optB88-vdW predicts that substitutional chlorine on the sulfur site in Pb₃SSeTe (space group C2/m, No. 12) (1 out of 6) (remark: doubtful: it includes the strain energy of another functional's geometry) has a substitution energy of -0.42 eV.